Relaxed structures from a DFT study of Ge on As's site at the perfect screw dislocation in GaAs (F-43m)

They can include metastable forms and reference structures, such as a clean host or a free molecule. Learned potentials proposed many of the starting structures, and made any amorphous part.

The defect in the dipole's cell (As287Ga288Ge, charge -1), relaxed in r2SCAN:
576
Lattice="21.2493 -19.6576 2.0034 20.655 19.6576 -2.0062 0 0 16.0337" pbc="T T T"
Ga 30.105 10.233 -0.971
As 27.775 9.466 -0.754
Ga 13.84 6.895 -0.675
As 13.842 9.345 -0.743
As 25.466 6.18 -0.562
Ga 16.153 10.185 -0.594
Ga 23.124 10.261 -0.566
As 16.149 12.638 -0.558
Ga 25.429 13.559 -0.592
As 18.512 6.124 -0.503
Ga 20.822 6.965 -0.486
As 20.81 9.421 -0.527
As 23.114 12.718 -0.505
Ga 18.456 13.477 -0.471
Ga 18.542 3.672 -0.359
As 18.439 15.931 -0.324
Ga 20.736 16.782 -0.294
Ga 40.726 0.399 0.026
As 20.661 19.233 -0.029
Ga 5.788 0.485 0.112
Ga 30.004 0.543 0.295
As 25.696 -3.657 0.381
Ga 14.121 -2.953 0.381
As 5.687 2.924 0.384
Ga 35.974 3.603 0.437
Ga 28.021 -2.828 0.477
As 33.669 2.728 0.608
Ga 8.003 3.7 0.618
As 11.852 -3.881 0.693
As 8.009 6.164 0.731
As 30.405 -6.957 0.829
Ga 11.81 -6.297 0.773
Ga 31.287 6.953 0.907
As 10.337 9.405 0.979
As 31.29 9.413 0.983
As 9.459 -6.969 1.12
Ga 10.33 6.948 1.062
Ga 32.7 -6.083 1.21
As 28.941 6.252 1.217
Ga 12.671 10.18 1.219
Ge 32.693 -3.643 1.293
As 12.728 2.786 1.33
Ga 28.954 3.828 1.294
Ga 26.615 10.28 1.293
As 15.018 6.092 1.376
Ga 24.304 6.997 1.45
As 17.324 9.38 1.427
As 24.296 9.454 1.422
As 26.616 12.742 1.364
Ga 14.971 13.457 1.433
Ga 7.04 -2.766 1.528
Ga 15.032 3.636 1.521
As 21.992 6.155 1.526
Ga 17.333 6.925 1.478
Ga 19.636 10.219 1.478
As 19.624 12.673 1.527
Ga 21.932 13.515 1.524
As 4.74 -3.639 1.585
Ga 34.988 -2.947 1.583
As 26.664 2.904 1.578
As 10.712 -0.566 1.66
As 19.712 2.85 1.682
Ga 22.016 3.698 1.666
As 21.9 15.968 1.681
As 34.904 -0.485 1.914
Ga 12.946 0.372 1.917
Ga 26.614 0.432 1.895
As 17.503 -0.453 2.023
As 24.342 -0.399 1.981
Ga 2.281 0.439 2.005
Ga 19.797 0.403 1.969
Ga 37.21 0.38 2.009
As 6.957 -0.331 2.095
As 20.006 -16.807 2.295
Ga 22.307 -15.953 2.308
As 22.193 -3.692 2.285
Ga 17.569 -2.904 2.273
Ga 24.497 -2.841 2.32
As 22.282 -13.499 2.444
As 19.919 -6.989 2.44
Ga 22.23 -6.145 2.443
As 15.268 -3.751 2.402
As 37.173 2.822 2.392
Ga 4.533 3.734 2.406
Ga 17.622 -12.745 2.493
Ga 24.593 -12.661 2.516
As 17.616 -10.286 2.543
As 24.59 -10.204 2.545
Ga 19.93 -9.445 2.491
Ga 15.278 -6.205 2.538
As 15.307 -13.586 2.593
As 26.908 -6.905 2.6
As 29.268 -3.622 2.605
Ga 10.611 -2.912 2.612
Ga 26.903 -9.358 2.675
As 9.176 3.015 2.72
Ga 32.478 3.632 2.744
Ga 12.964 -9.477 2.76
As 12.968 -7.027 2.773
Ga 29.241 -6.086 2.764
As 32.475 6.101 2.838
Ga 30.04 0.599 2.903
Ga 30.111 10.248 3.04
Ga 9.076 0.611 3.067
As 11.524 6.111 3.136
As 33.919 -7.039 3.194
Ga 8.288 -6.099 3.188
Ga 11.525 3.645 3.229
Ga 31.613 -2.886 3.323
As 30.129 3.007 3.251
Ga 13.845 6.918 3.341
Ga 27.782 7.009 3.276
As 13.835 9.374 3.274
As 27.783 9.465 3.27
As 8.314 -3.628 3.362
As 25.468 6.186 3.448
Ga 16.153 10.193 3.415
Ga 23.121 10.253 3.442
As 16.144 12.648 3.449
Ga 25.426 13.55 3.409
As 18.505 6.112 3.505
Ga 20.817 6.957 3.52
As 20.808 9.413 3.479
As 23.113 12.709 3.5
Ga 18.453 13.484 3.54
As 36.227 -3.745 3.562
Ga 3.543 -2.833 3.649
As 16.219 2.81 3.586
Ga 25.492 3.73 3.565
Ga 38.518 -2.909 3.702
As 23.187 2.887 3.689
Ga 18.531 3.657 3.65
As 18.431 15.94 3.69
Ga 20.728 16.791 3.721
As 38.455 -0.454 3.949
As 27.913 -0.338 3.875
As 3.387 -0.393 3.991
As 20.96 -0.424 3.997
Ga 16.265 0.372 3.966
Ga 23.24 0.437 3.967
Ga 40.744 0.402 4.003
As 20.637 19.24 3.996
As 13.936 -0.481 4.069
Ga 5.653 0.442 4.076
Ga 33.896 0.361 4.052
As 23.48 -16.77 4.288
Ga 18.825 -15.995 4.33
As 18.735 -3.727 4.292
Ga 21.036 -2.874 4.261
As 31.664 -0.575 4.329
Ga 18.759 -6.181 4.439
As 25.68 -3.639 4.39
Ga 14.077 -2.925 4.388
Ga 27.988 -2.78 4.432
As 5.71 2.91 4.394
As 18.801 -13.539 4.476
As 25.762 -13.471 4.526
Ga 21.112 -12.695 4.458
As 21.103 -10.239 4.498
Ga 23.418 -9.398 4.532
As 16.451 -7.022 4.528
As 23.408 -6.941 4.473
Ga 35.981 3.632 4.459
Ga 14.143 -12.764 4.644
Ga 16.455 -9.477 4.565
Ga 25.725 -6.097 4.558
As 33.679 2.781 4.647
Ga 28.076 -12.648 4.696
As 14.143 -10.311 4.713
As 28.078 -10.197 4.701
As 11.743 -3.661 4.678
Ga 7.998 3.838 4.678
As 30.415 -6.958 4.84
Ga 11.758 -6.146 4.774
As 7.989 6.259 4.755
Ga 30.405 -9.41 4.929
Ga 31.282 6.936 4.908
As 10.34 9.419 4.99
As 31.287 9.399 4.986
As 9.45 -6.945 5.137
Ga 10.335 6.963 5.068
Ga 32.773 -6.286 5.191
As 28.961 6.161 5.238
As 32.799 -3.872 5.286
Ga 12.668 10.189 5.255
Ga 26.604 10.289 5.299
As 12.722 2.736 5.369
Ga 28.96 3.692 5.351
As 15.015 6.071 5.383
As 17.325 9.375 5.432
As 24.293 9.448 5.431
As 26.6 12.741 5.375
Ga 7.06 -2.808 5.502
Ga 15.031 3.608 5.539
As 21.987 6.155 5.534
Ga 17.33 6.917 5.486
Ga 24.299 6.991 5.46
Ga 19.639 10.216 5.484
As 19.631 12.673 5.531
Ga 14.981 13.447 5.454
Ga 21.941 13.519 5.528
As 4.747 -3.654 5.585
Ga 35.071 -2.967 5.586
As 26.643 2.92 5.587
Ga 9.04 0.559 5.673
As 19.712 2.85 5.686
Ga 22.016 3.702 5.67
As 21.915 15.975 5.683
As 35.136 -0.512 5.936
Ga 19.781 0.4 5.946
Ga 26.746 0.477 5.856
As 17.498 -0.461 5.97
As 6.833 -0.387 6.025
As 24.438 -0.381 5.985
Ga 37.375 0.372 6.019
Ga 12.851 0.331 6.132
Ga 2.276 0.44 6.051
As 20.007 -16.807 6.297
Ga 22.308 -15.959 6.311
As 22.204 -3.682 6.303
Ga 17.559 -2.909 6.267
Ga 24.508 -2.825 6.341
As 15.26 -3.761 6.383
As 37.194 2.809 6.391
Ga 4.53 3.733 6.388
As 22.286 -13.503 6.45
Ga 17.628 -12.733 6.505
Ga 24.597 -12.66 6.525
Ga 19.935 -9.437 6.503
As 19.925 -6.981 6.454
Ga 15.275 -6.214 6.533
Ga 22.238 -6.138 6.455
As 15.315 -13.567 6.614
As 17.621 -10.276 6.557
As 24.589 -10.206 6.552
As 26.902 -6.924 6.602
As 29.226 -3.649 6.581
Ga 12.959 -9.483 6.734
Ga 26.909 -9.381 6.677
As 12.957 -7.027 6.72
As 9.171 2.872 6.652
Ga 29.227 -6.105 6.772
Ga 10.609 -3.013 6.825
Ga 32.435 3.637 6.784
As 31.648 -0.588 6.92
As 32.458 6.104 6.853
Ga 30.105 10.233 7.046
As 10.696 -0.588 7.083
As 11.509 6.105 7.138
Ga 8.267 -6.106 7.209
Ga 31.569 -3.016 7.17
Ga 11.48 3.644 7.204
As 33.913 -7.018 7.27
As 30.124 2.869 7.336
Ga 13.841 6.892 7.343
Ga 27.773 7.018 7.25
As 13.844 9.344 7.274
As 27.775 9.466 7.262
As 8.272 -3.649 7.402
Ga 16.158 10.179 7.423
Ga 25.43 13.558 7.424
As 18.513 6.123 7.514
As 25.467 6.18 7.454
Ga 20.824 6.964 7.531
As 20.812 9.419 7.489
Ga 23.126 10.26 7.45
As 16.155 12.633 7.459
As 23.116 12.717 7.511
Ga 18.462 13.474 7.546
As 36.217 -3.759 7.607
As 16.244 2.815 7.602
Ga 25.486 3.723 7.601
Ga 38.513 -2.911 7.722
Ga 3.561 -2.825 7.651
As 23.178 2.887 7.695
Ga 18.543 3.671 7.658
As 18.441 15.928 7.694
Ga 20.739 16.783 7.723
Ga 33.804 0.32 7.861
Ga 23.231 0.436 7.941
As 38.451 -0.462 8.02
As 3.486 -0.381 8.004
As 20.933 -0.42 7.99
As 27.784 -0.392 7.961
Ga 16.429 0.38 7.971
Ga 40.73 0.4 8.043
As 20.662 19.232 7.988
As 14.187 -0.504 8.056
Ga 5.789 0.486 8.129
As 23.474 -16.766 8.3
Ga 18.835 -15.991 8.339
As 18.718 -3.72 8.297
Ga 21.02 -2.869 8.266
Ga 29.992 0.552 8.324
Ga 18.749 -6.176 8.447
As 25.699 -3.656 8.4
Ga 14.121 -2.954 8.398
As 5.688 2.925 8.401
As 18.807 -13.537 8.482
As 25.765 -13.469 8.538
Ga 21.117 -12.696 8.463
As 21.107 -10.241 8.505
Ga 23.421 -9.401 8.542
As 16.437 -7.014 8.538
As 23.411 -6.946 8.482
Ga 28.019 -2.815 8.485
Ga 35.977 3.605 8.451
Ga 16.444 -9.472 8.574
Ga 25.728 -6.109 8.568
As 33.671 2.731 8.624
Ga 8.004 3.7 8.635
Ga 14.129 -12.748 8.656
Ga 28.072 -12.626 8.741
As 14.123 -10.284 8.722
As 28.078 -10.177 8.728
As 11.852 -3.881 8.709
As 8.01 6.165 8.749
Ga 11.81 -6.297 8.79
Ga 30.413 -9.403 8.946
As 30.406 -6.941 8.852
Ga 31.286 6.954 8.924
As 10.336 9.405 9
As 31.29 9.413 9
As 9.459 -6.969 9.136
Ga 10.331 6.946 9.079
Ga 32.716 -6.141 9.22
As 28.94 6.254 9.234
Ga 12.668 10.179 9.23
As 32.697 -3.657 9.318
As 12.728 2.785 9.347
Ga 28.953 3.831 9.311
Ga 26.616 10.28 9.31
As 15.019 6.09 9.393
As 17.326 9.377 9.445
As 24.297 9.453 9.439
As 26.616 12.742 9.381
Ga 14.981 13.449 9.45
Ga 7.042 -2.766 9.544
Ga 15.033 3.634 9.538
As 21.993 6.155 9.544
Ga 17.334 6.923 9.494
Ga 24.305 6.997 9.467
Ga 19.638 10.217 9.494
As 19.627 12.671 9.545
Ga 21.935 13.513 9.54
As 4.743 -3.639 9.601
Ga 35.033 -2.93 9.604
As 26.664 2.904 9.595
As 10.712 -0.567 9.677
As 19.713 2.85 9.699
Ga 22.016 3.698 9.684
As 21.905 15.966 9.695
As 34.893 -0.484 9.926
Ga 12.946 0.371 9.934
Ga 26.611 0.432 9.915
As 17.504 -0.453 10.041
As 24.34 -0.398 9.998
Ga 2.282 0.439 10.022
Ga 19.798 0.403 9.987
Ga 37.216 0.37 10.025
As 6.958 -0.331 10.112
As 20.007 -16.807 10.311
Ga 22.308 -15.952 10.325
As 22.193 -3.692 10.301
Ga 17.568 -2.904 10.291
Ga 24.497 -2.84 10.339
As 15.267 -3.751 10.42
As 37.167 2.813 10.407
Ga 4.533 3.733 10.423
As 22.283 -13.498 10.461
Ga 17.622 -12.745 10.509
Ga 24.595 -12.659 10.533
Ga 19.931 -9.445 10.508
As 19.919 -6.989 10.457
Ga 22.23 -6.145 10.459
As 15.307 -13.586 10.61
As 17.617 -10.286 10.56
As 24.593 -10.201 10.562
As 26.913 -6.901 10.619
Ga 15.278 -6.205 10.555
As 29.268 -3.622 10.626
Ga 10.611 -2.913 10.629
Ga 26.908 -9.356 10.694
As 9.176 3.015 10.737
Ga 12.964 -9.477 10.777
As 12.967 -7.027 10.79
Ga 29.247 -6.091 10.802
Ga 32.477 3.633 10.762
Ga 30.027 0.607 10.917
As 32.475 6.101 10.855
Ga 9.076 0.61 11.084
Ga 30.111 10.248 11.057
As 33.918 -7.029 11.223
Ga 8.288 -6.099 11.205
Ga 11.525 3.644 11.245
As 11.523 6.11 11.153
As 30.127 3.012 11.27
Ga 27.781 7.01 11.294
As 13.832 9.377 11.286
As 27.782 9.466 11.287
As 8.315 -3.628 11.379
Ga 31.571 -2.905 11.383
Ga 13.843 6.92 11.353
Ga 16.152 10.192 11.43
Ga 25.426 13.549 11.426
As 18.505 6.113 11.522
As 25.468 6.186 11.465
Ga 20.817 6.957 11.537
As 20.808 9.412 11.497
Ga 23.121 10.253 11.459
As 16.142 12.645 11.469
As 23.113 12.708 11.517
As 36.218 -3.755 11.592
As 16.219 2.811 11.603
Ga 25.492 3.73 11.583
Ga 18.453 13.483 11.555
Ga 38.519 -2.91 11.716
Ga 3.547 -2.833 11.664
As 23.187 2.887 11.706
Ga 18.531 3.657 11.667
As 18.437 15.937 11.7
Ga 20.732 16.789 11.732
As 27.911 -0.339 11.894
As 38.454 -0.457 11.968
As 3.387 -0.394 12.008
As 20.961 -0.424 12.014
Ga 16.265 0.372 11.984
Ga 23.241 0.437 11.986
Ga 40.744 0.399 12.02
As 20.636 19.238 12.013
As 13.936 -0.481 12.086
Ga 5.653 0.441 12.092
Ga 33.899 0.364 12.078
As 23.48 -16.77 12.305
Ga 18.823 -16.001 12.347
As 18.735 -3.727 12.308
Ga 21.036 -2.874 12.278
As 31.662 -0.556 12.326
As 25.688 -3.639 12.402
Ga 14.077 -2.925 12.405
As 5.709 2.909 12.411
As 18.798 -13.544 12.492
As 25.761 -13.472 12.544
Ga 21.11 -12.698 12.474
As 21.102 -10.241 12.514
Ga 23.418 -9.399 12.549
As 16.451 -7.022 12.545
As 23.408 -6.942 12.488
Ga 18.759 -6.181 12.456
Ga 27.997 -2.779 12.474
Ga 35.982 3.63 12.477
Ga 16.455 -9.477 12.581
Ga 25.725 -6.098 12.578
Ga 14.143 -12.764 12.66
Ga 28.075 -12.649 12.715
As 14.144 -10.311 12.73
As 28.077 -10.198 12.721
As 11.743 -3.661 12.696
As 33.68 2.783 12.664
Ga 7.997 3.836 12.695
Ga 11.758 -6.146 12.791
As 7.987 6.257 12.772
As 30.414 -6.962 12.869
Ga 31.282 6.937 12.925
Ga 30.404 -9.414 12.953
As 10.339 9.415 13.01
As 31.287 9.4 13.003
Ga 10.334 6.961 13.085
As 9.45 -6.945 13.154
Ga 32.769 -6.286 13.228
As 32.788 -3.872 13.304
As 28.961 6.162 13.256
Ga 12.666 10.195 13.269
Ga 26.603 10.289 13.316
As 12.721 2.736 13.386
Ga 28.959 3.695 13.372
As 15.013 6.074 13.397
As 17.322 9.376 13.449
As 24.292 9.449 13.448
As 26.599 12.742 13.393
Ga 7.06 -2.808 13.519
Ga 17.328 6.919 13.502
Ga 24.298 6.991 13.477
Ga 19.636 10.217 13.5
As 19.629 12.674 13.548
Ga 14.969 13.453 13.469
Ga 21.939 13.519 13.545
As 4.747 -3.655 13.602
Ga 35.066 -2.969 13.62
As 26.643 2.919 13.605
Ga 15.03 3.611 13.554
As 21.987 6.156 13.551
Ga 9.04 0.558 13.69
As 19.711 2.85 13.704
Ga 22.015 3.702 13.687
As 21.913 15.975 13.699
Ga 26.75 0.476 13.881
As 17.498 -0.461 13.987
As 35.135 -0.514 13.957
As 6.832 -0.388 14.042
As 24.44 -0.382 14.003
Ga 19.781 0.401 13.963
Ga 37.374 0.369 14.041
Ga 12.851 0.332 14.149
Ga 2.274 0.438 14.067
As 20.005 -16.81 14.315
Ga 22.306 -15.961 14.328
As 22.207 -3.682 14.317
Ga 17.56 -2.909 14.284
As 15.26 -3.76 14.4
Ga 24.513 -2.827 14.355
As 37.192 2.807 14.41
Ga 4.527 3.729 14.405
As 22.284 -13.505 14.467
Ga 17.627 -12.735 14.522
Ga 24.595 -12.662 14.542
Ga 19.934 -9.438 14.519
As 19.925 -6.982 14.47
Ga 15.275 -6.214 14.55
Ga 22.238 -6.138 14.471
As 15.314 -13.568 14.631
As 17.621 -10.277 14.573
As 24.586 -10.209 14.568
As 26.898 -6.928 14.619
As 29.224 -3.646 14.594
Ga 26.905 -9.383 14.696
As 12.958 -7.027 14.737
As 9.17 2.872 14.669
Ga 12.959 -9.483 14.751
Ga 29.22 -6.104 14.801
Ga 10.609 -3.013 14.843
Ga 32.433 3.638 14.806
As 31.645 -0.609 14.91
As 32.458 6.105 14.87
As 10.696 -0.588 15.1
Ga 8.267 -6.106 15.227
Ga 31.566 -3.035 15.231
Ga 11.48 3.645 15.221
As 11.508 6.105 15.155
As 33.901 -7.022 15.304
Ga 27.773 7.019 15.268
As 8.271 -3.649 15.42
As 30.123 2.867 15.353
As 36.228 -3.756 15.628
As 16.243 2.817 15.619
Ga 25.486 3.724 15.618
Ga 38.516 -2.914 15.73
Ga 3.56 -2.825 15.667
As 23.178 2.886 15.711
Ga 33.794 0.308 15.886
As 38.45 -0.464 16.04
As 3.485 -0.381 16.021
As 20.934 -0.42 16.007
As 27.79 -0.399 15.981
Ga 16.428 0.381 15.987
Ga 23.232 0.434 15.958
As 14.187 -0.503 16.073
As 23.472 -16.769 16.317
As 18.72 -3.721 16.313
Ga 21.023 -2.869 16.281
Ga 18.833 -15.992 16.357
As 18.806 -13.539 16.499
Ga 21.115 -12.697 16.48
As 21.105 -10.243 16.522
As 23.407 -6.948 16.498
Ga 18.75 -6.176 16.463
As 25.76 -13.475 16.555
Ga 16.444 -9.472 16.591
Ga 23.418 -9.402 16.559
As 16.438 -7.014 16.554
Ga 25.723 -6.11 16.585
Ga 14.129 -12.749 16.673
As 14.123 -10.284 16.739
As 28.069 -10.188 16.745
Ga 28.066 -12.633 16.758
Ga 30.399 -9.406 16.96
